crystal; space group; method; R at λ = 450 nm [%]; R at λ = 550 nm [%]; R at λ = 633 nm [%]; R at λ = 650 nm [%]
Mg₃Au intermetallic; P3̄c1, #165; r²SCAN; 71; 72; 70; 70
PrNi₃In₆ intermetallic; Pmmn, #59; r²SCAN; 53; 54; 54; 54
Zn₂PtNiZr₂Mg₂; P4̄m2, #115; r²SCAN; 47; 48; 48; 49
ScHf₅Zr₃ intermetallic; P6₃/mcm, #193; r²SCAN; 56; 53; 52; 53